Within RPBE, a S atom occupying a P lattice site (next to 3 Ga and 1 In) in InGaPAs (Cm) (sublattice concentration 1/8) (remark: doubtful: it includes the strain energy of another functional's geometry) is found to have a substitution energy of 0.0 eV.
A W atom occupying a Ta lattice site in TaNb4N5 (P-6m2) (sublattice concentration 1/4) was studied in optB88-vdW (remark: doubtful: it includes the strain energy of another functional's geometry), where its substitution energy equals 1.5 eV.
A Pb atom occupying an Al lattice site in α-LiAlO2 (-0.75% biaxial strain in the (0001) plane (cubic {111}), 1 in 7 substituted) was studied in r²SCAN+D3(BJ) (remark: doubtful: it includes the strain energy of another functional's geometry), where its substitution energy equals 10.7 eV.
A Hf atom occupying a Ti lattice site (site 2 of 2) in WTi3C4 (R-3m) (sublattice concentration 1/12) was studied in PBE, where its substitution energy equals 0.2 eV.
Within PBE, an O atom occupying a N lattice site (site 3 of 3) in Ga3AlN3As (P3m1) (sublattice concentration 1/12) is found to have a substitution energy of -1.2 eV.
Within MACE-MPA-0 (machine-learned potential), As substituting for S (site 1 of 2) in SnSTe (P3m1) (1 in 8) (remark: doubtful: it includes the strain energy of another functional's geometry) is found to have a substitution energy of 1.1 eV.
Bi substituting for Ge in beta-MoGe2 (I4/mmm) (1 in 18) was studied in PBEsol (remark: doubtful: it includes the strain energy of another functional's geometry), where its substitution energy equals 2.2 eV.
A Pb atom occupying a Cu lattice site in CaCuP (P63/mmc) (sublattice concentration 1/8) was studied in LDA (remark: doubtful: it includes the strain energy of another functional's geometry), where its substitution energy equals 2.6 eV.
Ba substituting for Rb in RbCsPtI6 (F-43m) (1 in 4) was studied in rev-vdW-DF2 (remark: doubtful), where its substitution energy equals -1.9 eV.
Within PBEsol, a Hg atom occupying an In lattice site in ZB InP (sublattice concentration 1/16) (remark: doubtful: it includes the strain energy of another functional's geometry) is found to have a substitution energy of 1.2 eV.
An In atom occupying a Cd lattice site in SrCdPI (Pmm2) (sublattice concentration 1/8) was studied in SevenNet-0 (machine-learned potential), where its substitution energy equals 0.1 eV.
A W atom occupying a Ta lattice site in CuTaS3 (Pnma) (sublattice concentration 1/8) was studied in AM05 (remark: doubtful: it includes the strain energy of another functional's geometry), where its substitution energy equals 1.8 eV.
Within PBEsol, a Ca atom occupying a Mg lattice site in dolomite-type MgCdC2O6 (R-3) (sublattice concentration 1/4) (remark: doubtful: it includes the strain energy of another functional's geometry) is found to have a substitution energy of -0.7 eV.
Within MACE-MPA-0 (machine-learned potential), a Sb atom occupying a Se lattice site in PbCdSeTe (R3m) (sublattice concentration 1/7) is found to have a substitution energy of 1.4 eV.
Within PET-MAD-S 1.6 (machine-learned potential), a W atom occupying a Nb lattice site in TaNbC2 (R-3m) (sublattice concentration 1/7) is found to have a substitution energy of 1.8 eV.
Ga substituting for Ge in Sc2Ge2Te5 (P-3m1) (1 in 8) was studied in r2SCAN (remark: doubtful: it includes the strain energy of another functional's geometry), where its substitution energy equals -0.4 eV.
Within PBEsol, a Ge atom occupying an As lattice site in Ga4As3N (P-43m) (sublattice concentration 1/12) is found to have a substitution energy of 1.0 eV.
Within PBE, a Sn atom occupying an Al lattice site (next to 6 Al and 8 Ru) in Ru2Cu3Al5 (P4/mmm) (sublattice concentration 1/20) is found to have a substitution energy of 1.4 eV.
A Pb atom occupying an Al lattice site (next to 4 Pt) in Pt3CuAl8 (Cmmm) (sublattice concentration 1/16) was studied in PBE (remark: doubtful: it includes the strain energy of another functional's geometry), where its substitution energy equals 2.2 eV.
Within PET-MAD-S 1.6 (machine-learned potential), Zr substituting for Ti in rock-salt TiN (Fm-3m) (1 in 16) is found to have a substitution energy of 0.5 eV.
A Sb atom occupying a Si lattice site in 3C-SiC (F-43m) (sublattice concentration 1/27) was studied in PBE (remark: doubtful: it includes the strain energy of another functional's geometry), where its substitution energy equals 4.2 eV.
A Cd atom occupying a Mg lattice site in MgCuSn (F-43m) (sublattice concentration 1/8) was studied in r2SCAN, where its substitution energy equals 0.6 eV.
Within PBE, Sn substituting for Si (site 2 of 4) in Si (P-1) (1 in 32) is found to have a substitution energy of 0.3 eV.
Within PBEsol, P substituting for O (1-fold site) in Zn4SnSiO8 (F-43m) (1 in 32) is found to have a substitution energy of 5.3 eV.
Within PBE+D3(BJ), a Mg atom occupying a Ga lattice site in GaAlB2N4 (Cm) (sublattice concentration 1/4) (remark: doubtful: it includes the strain energy of another functional's geometry) is found to have a substitution energy of 1.2 eV.
Within MACE-MPA-0+D3(BJ) (machine-learned potential), Si substituting for N (next to 1 In, 2 Sc and 3 Y) in Y2ScInN4 (I-4m2) (1 in 16) is found to have a substitution energy of 4.7 eV.
Zr substituting for Ti in TiTaC2 (R-3m) (1 in 7) was studied in PBEsol, where its substitution energy equals 0.3 eV.
Within SevenNet-0 (machine-learned potential), a N atom occupying an O lattice site in cuprite Cu2O (sublattice concentration 1/8) is found to have a substitution energy of 2.3 eV.
Within WC, Sc substituting for Y in AlB2-type YB2 (P6/mmm) (1 in 8) (remark: doubtful: it includes the strain energy of another functional's geometry) is found to have a substitution energy of -0.5 eV.
A Fe atom occupying a Sn lattice site in SnSi2Ge3 (P3m1) (sublattice concentration 1/4) was studied in LDA (remark: doubtful: it includes the strain energy of another functional's geometry), where its substitution energy equals 1.1 eV.
Within SevenNet-0 (machine-learned potential), an Y atom occupying a Ca lattice site (next to 1 Ge and 3 Si) in Sr2Ca2SiGe (Pmn21) (sublattice concentration 1/8) is found to have a substitution energy of -0.2 eV.
Within RPBE, a P atom occupying a Ge lattice site (site 9 of 15) in SnGe15 (Cm) (sublattice concentration 1/30) (remark: doubtful: it includes the strain energy of another functional's geometry) is found to have a substitution energy of 0.5 eV.